First-principles data

Crystal & Space group & System & Theory & Remark & Result \\
\hline
CdMgS$_{5}$Zn$_{3}$ & R3m, #160 & under biaxial strain of +2% in the (0001) plane & PBEsol & without LO-TO splitting & highest phonon wavenumber at q = 0 (without LO–TO splitting) 381 cm-1 \\
AgMgSr & P4/nmm, #129 & - & rev-vdW-DF2 & - & electronic density of states near the Fermi level (within about 0.2 eV) 0.659 states/eV per atom \\
TeS2 & P-3m1 & -3% biaxial strain in the (0001) plane & LDA (VWN) & - & theoretical bandgap energy 0.46 eV \\
Li2ZnSiS4 & Pmn21 & - & r2SCAN & without LO-TO splitting & highest phonon wavenumber at q = 0 (without LO–TO splitting) 541 cm-1 \\
Ca$_{2}$F$_{2}$GeTe$_{2}$ & P$\bar{4}$m2, #115 & - & PBEsol & - & total (electronic + ionic) dielectric constant 17.9 \\
B$_{4}$Zr$_{3}$ & Immm, #71 & - & HSE06 & - & bulk elastic modulus 209 GPa \\
Hf$_{2}$N (dihafnium nitride) & R$\bar{3}$m, #166 & - & LDA & - & heat of formation -1.52 eV per atom \\
AsGaPt$_{2}$Zr$_{2}$ & I$\bar{4}$2d, #122 & keeping the Zr$_{2}$Pt$_{2}$GaSb lattice & r2SCAN & - & theoretical smallest direct gap 1.183 eV \\
AlAs$_{2}$In$_{3}$Sb$_{2}$ & Cmm2, #35 & -0.5% [010] uniaxial strain & SevenNet-l3i5 (machine-learned potential) & without LO-TO splitting & highest phonon wavenumber at q = 0 (without LO–TO splitting) 308 cm-1 \\
AuGeLa$_{2}$ & Amm2, #38 & - & rMS-RPBEl & - & electronic density of states near the Fermi level (within about 0.2 eV) 0.779 states/eV per atom; average Fermi velocity 2.617 10⁵ m/s \\
TiMo3Se2Te6 & P3m1 & +1% uniaxial strain along [1-100] & r²SCAN+rVV10 & - & softest optical mode frequency at q = 0 (negative if unstable) 14.22 cm-1 \\
BaSrCa2Ge2 & Pmn21 & - & r2SCAN & without LO-TO splitting & highest phonon wavenumber at q = 0 (without LO–TO splitting) 192 cm-1 \\
C$_{2}$Lu$_{3}$ & P$\bar{3}$m1, #164 & - & r2SCAN & - & volumetric mass density 9.613 g/cm^3; average nearest-neighbor distance ⟨d$_{NN}$⟩ 2.353 Å; lattice parameter a 3.513 Å; unit cell dimension c 8.871 Å; average first-shell bond length around the Lu site 2.424 Å \\
Al$_{2}$PtRh & Pmmm, #47 & - & PBEsol & - & heat of formation -1.01 eV per atom \\
β-Al2TiO5 & Cmcm & - & PBEsol+DMFT & - & largest paramagnetic-state d-shell local moment at long times 0.043 Bohr magnetons; maximum short-time (τ = 0) d-shell moment 1.172 Bohr magnetons \\
FK$_{2}$O$_{2}$Ru & P$\bar{3}$m1, #164 & - & HSE06 & - & maximum spin magnetic moment on a single atom 0.766 Bohr magnetons \\